With r2SCAN+rVV10, we obtain for the (112) surface of GeLi₄Pd₂Te (space group P-4m2, no. 115) a workfunction of 3.93 eV.

Calculations on the (101) surface of TiNb2 (space group P21/m) with r2SCAN+rVV10 yield a workfunction of 4.05 eV.

Calculations on the (10-13) surface of CoSiTh (space group P6₃/mmc, no. 194) with r2SCAN yield a workfunction of 3.17 eV.

Calculations on the (10-13) surface of HfNb₅ (space group P-3m1, no. 164) with r2SCAN+rVV10 yield a workfunction of 4.23 eV.

Calculations on the (01-12) surface of TbFe6Ge4 (space group R-3m) with r2SCAN yield a workfunction of 4.66 eV.

With PBEsol, we obtain for the (110) surface of NZr₂ (space group P4₂/mnm, no. 136) a workfunction of 3.37 eV.

Calculations on the (210) surface of Ba4CaSb3O12 (space group Im-3m) with r2SCAN yield a workfunction of 2.94 eV.

Calculations on the (010) surface of B₅Sc₂Ti (space group Cmcm, no. 63) with r2SCAN yield a workfunction of 3.23 eV.

Calculations on the (001) surface of InSn₄Sr (space group Immm, no. 71) with r2SCAN yield a workfunction of 3.21 eV.

Calculations on the (201) surface of PtZn₄ (space group P2₁3, no. 198) with r2SCAN yield a workfunction of 4.52 eV.

With PBEsol, we obtain for the (101) surface of Co3P (space group P4/nmm) a workfunction of 4.72 eV.

Calculations on the (311) surface of ZnAl3 (space group Pm-3m) with r2SCAN yield a workfunction of 4.33 eV.

With r2SCAN+rVV10, we obtain for the (101) surface of KLiMgPSb (space group P4/nmm, no. 129) a workfunction of 2.48 eV.

With r2SCAN+rVV10, we obtain for the (112) surface of La2RuCN2 (space group Immm) a workfunction of 2.86 eV.

Calculations on the (10-12) surface of Ca6CBi2 (space group P-3m1) with r2SCAN yield a workfunction of 2.94 eV.

Calculations on the (211) surface of PtBe2 (space group I4/mmm) with r2SCAN yield a workfunction of 4.94 eV.

Calculations on the (20-21) surface of Ni3Sn-type InTi₃ with r2SCAN yield a workfunction of 4.14 eV.

With r2SCAN+rVV10, we obtain for the (001) surface of Al₂Ge₇Se (space group I-4m2, no. 119) a workfunction of 4.70 eV.

Calculations on the (11-23) surface of C₂Mo₃ (space group R-3c, no. 167) with r2SCAN yield a workfunction of 4.62 eV.

Calculations on the (114) surface of Y2Au6Cd (space group I4/mmm) with r2SCAN yield a workfunction of 3.98 eV.

With r2SCAN, we obtain for the (20-21) surface of Co₃GeSn₂ (space group P6/mmm, no. 191) a workfunction of 4.50 eV.

With r2SCAN, we obtain for the (110) surface of Au₄HfLu (space group P4/mmm, no. 123) a workfunction of 4.31 eV.

With r2SCAN, we obtain for the (110) surface of B20 MnSi (space group P2₁3, no. 198) a workfunction of 4.93 eV.

Calculations on the (102) surface of Ru₄SnTa₂Zn (space group I4₁/amd, no. 141) with r2SCAN yield a workfunction of 4.52 eV.